* Sm2CrMoO8 [No. 119]: MACE-MPA-0 (machine-learned potential) compression modulus 118 GPa
* Pt2CuGa [P4/mmm]: PBEsol compression modulus 220 GPa
* rock-salt barium monotelluride: PBEsol compression modulus 32 GPa; vs measured: bulk modulus = 35.8 GPa
* Cd2Ge2PBiAs2 [No. 5]: PET-OMat-S (machine-learned potential) compression modulus 47 GPa
* Ta4GaTeSe3S4 [No. 160]: PET-MAD-S 1.6 (machine-learned potential) compression modulus 63 GPa
* CaRuNiGa2 [No. 119]: MACE-MPA-0 (machine-learned potential) compression modulus 71 GPa
* HfCr3Zn2N2 [No. 8]: MACE-MPA-0 (machine-learned potential) compression modulus 133 GPa
* ReSeTe [P-1]: MACE-MPA-0+D3(BJ) (machine-learned potential) compression modulus 73 GPa
* ordered Cd0.2Zn0.8S0.8Se0.2 [No. 119]: PBEsol compression modulus 72 GPa
* B4PAsBiSb [No. 6]: PET-OMAD-S (machine-learned potential) compression modulus 115 GPa
* TaNbS5 [No. 5]: PET-OMAD-S (machine-learned potential) compression modulus 41 GPa
* ordered BaCaCdAs0.5P0.5Bi [No. 8]: SevenNet-0 (machine-learned potential) compression modulus 27 GPa
* InAl2P3 [No. 9]: HSE06 compression modulus 83 GPa
* RbIrTe2 [No. 166]: PBEsol compression modulus 49 GPa
* Hf4Zr2FeAs2 [No. 38]: PBEsol compression modulus 143 GPa
* Cr3FeCo4 [Fmm2]: PET-OMat-S (machine-learned potential) compression modulus 218 GPa
* BaCaZn2Sn2 [P-3m1]: PBEsol compression modulus 43 GPa
* MnCoGe [P-62m]: MACE-MPA-0 (machine-learned potential) compression modulus 142 GPa
* SrCa2LaIr [P4/mmm]: PBEsol compression modulus 37 GPa
* In3GaAs2Sb2 [Amm2]: r2SCAN compression modulus 51 GPa
* Sn2BiSbSe5 [No. 8]: PET-OMAD-S+D3(BJ) (machine-learned potential) compression modulus 44 GPa
* Cr2MoVN4 [No. 187]: PBEsol compression modulus 371 GPa
* half-Heusler TiRhSb: PBEsol compression modulus 157 GPa
* Zr2NiGeSi [No. 12]: PET-OMat-S (machine-learned potential) compression modulus 146 GPa